Computed values

Crystal, Theory, Work of interfacial separation [J/m2], Smallest cross-interface atomic separation [Å], Interface dipole Δ [eV]
Pmn21 Ag3PSe4(010) on Fm-3m ThO2(111), r²SCAN+rVV10, 0.565, 2.33, 0.964